1. bare CoSi2(111), ending in a Si-Co-Si trilayer, C atom (bonded to H and 2 C, and to Co of the surface; one of 2 alike) of intact adsorbed CpH, coverage 0.91 per nm²: r2SCAN ΔSCF on r2SCAN+rVV10 geometries (remark: not checked against measurements) core-level C 1s binding-energy shift (relative to C bonded to H and 2 C in gaseous CpH, C-C 1.35 to 1.46 Å, after adding the adsorbate-free surface's work function) -1.04 eV, initial-state part of the C 1s shift (relative to C bonded to H and 2 C in gaseous CpH, C-C 1.35 to 1.46 Å, after adding the adsorbate-free surface's work function) 2.16 eV, final-state (screening) part of the C 1s shift (relative to C bonded to H and 2 C in gaseous CpH, C-C 1.35 to 1.46 Å, after adding the adsorbate-free surface's work function) -3.20 eV